DFT results

formula, space group, measured, functional, result
CuGaO2 (copper gallium oxide), P4/mmm, -, MACE-MPA-0 (machine-learned potential), frequency of the lowest Γ-point optical mode (negative values denote imaginary frequencies) -213.3 cm-1
PtPdGeSi, Pm, -, GGA-PBEsol, mean Pd-site bond distance (CN = 10) 2.692 Å
cubic perovskite BaNbO3, Pm-3m, "a = 4.093 Å (perovskite, second of two samples, powder diffraction)", GGA-PBEsol, cell length a 4.079 Å; ρ 6.808 g/cm³; mean NN distance 2.208 Å; shortest bond length from Nb to its first coordination sphere 2.039 Å; longest Nb bond length in the first coordination shell 2.039 Å
Cs2NaCr3F12, R-3m, -, r²SCAN, maximum site-projected spin moment 2.860 μ_B